compound & space group & functional & result \\
\hline
Pd2ZrSi2 & I4/mmm, tetragonal & r2SCAN meta-GGA & elastic modulus c11 223 GPa; elastic modulus c12 131 GPa; elastic modulus c13 145 GPa; elastic modulus c33 278 GPa; elastic modulus c44 68.3 GPa; elastic modulus c66 82.9 GPa \\
Ni3MoO10Te2 & P212121, orthorhombic & r²SCAN+U & elastic modulus c44 24.6 GPa; elastic modulus c55 32.1 GPa; elastic modulus c66 35.2 GPa \\
BeSiAsP & Cc, monoclinic & r2SCAN meta-GGA & elastic modulus c11 192 GPa; elastic modulus c12 24.3 GPa; elastic modulus c13 57.1 GPa; elastic modulus c22 192 GPa; elastic modulus c23 57.1 GPa; elastic modulus c33 164 GPa \\
SnThK2Te4 & P2/m, monoclinic & r²SCAN+rVV10 & elastic modulus c44 20.1 GPa; elastic modulus c55 20.7 GPa; elastic modulus c66 21.0 GPa; elastic modulus c15 -9.5 GPa; elastic modulus c25 9.9 GPa; elastic modulus c35 -0.2 GPa \\
Ba3Al10GeO20 & C2/m & r2SCAN meta-GGA & elastic modulus c46 4.5 GPa \\
ZnCeB5O10 & P21/c, monoclinic & r²SCAN+U & elastic modulus c46 -3.3 GPa \\
Ca2Mn2Si4O11(OH)4·2H2O & C2, monoclinic & r²SCAN+U & elastic modulus c11 128 GPa; elastic modulus c12 51.3 GPa; elastic modulus c13 57.9 GPa; elastic modulus c22 130 GPa; elastic modulus c23 42.7 GPa; elastic modulus c33 184 GPa \\
Ti2MoB2 & P4/mbm & r2SCAN meta-GGA & elastic modulus c11 467 GPa; elastic modulus c12 128 GPa; elastic modulus c13 117 GPa; elastic modulus c33 401 GPa; elastic modulus c44 167 GPa; elastic modulus c66 158 GPa \\
NiCuO2 & C2/m, monoclinic & r²SCAN+U & elastic modulus c44 107 GPa; elastic modulus c55 35.4 GPa; elastic modulus c66 62.4 GPa; elastic modulus c15 -14.6 GPa; elastic modulus c25 -14.2 GPa; elastic modulus c35 -46.2 GPa \\
Zn4Pd5La2 & Fmmm, orthorhombic & r2SCAN meta-GGA & elastic modulus c11 174 GPa; elastic modulus c12 69.4 GPa; elastic modulus c13 87.2 GPa; elastic modulus c22 143 GPa; elastic modulus c23 71.3 GPa; elastic modulus c33 172 GPa \\
W2CuNdO8 & P-1, triclinic & r2SCAN meta-GGA & elastic modulus c11 151 GPa; elastic modulus c12 81.9 GPa; elastic modulus c13 49.7 GPa; elastic modulus c22 227 GPa; elastic modulus c23 81.5 GPa; elastic modulus c33 108 GPa \\
Al2Zr4S & C2/m, monoclinic & r2SCAN meta-GGA & elastic modulus c46 19.6 GPa \\
GaPtCoSc & F-43m, cubic & r2SCAN meta-GGA & elastic modulus c11 205 GPa; elastic modulus c12 123 GPa; elastic modulus c44 84.9 GPa \\
ordered Ba1.5Sr0.5Ge & Ibam, orthorhombic & r2SCAN meta-GGA & elastic modulus c11 25.6 GPa; elastic modulus c12 16.4 GPa; elastic modulus c13 6.3 GPa; elastic modulus c22 49.6 GPa; elastic modulus c23 17.6 GPa; elastic modulus c33 36.2 GPa \\
C14H10N6 & P-1, triclinic & r²SCAN+rVV10 & elastic modulus c44 5.5 GPa; elastic modulus c55 4.3 GPa; elastic modulus c66 8.1 GPa; elastic modulus c14 0.9 GPa; elastic modulus c15 -1.6 GPa; elastic modulus c16 0.3 GPa \\
ZnMg11Ba & C2/m, monoclinic & r2SCAN meta-GGA & elastic modulus c46 0.5 GPa \\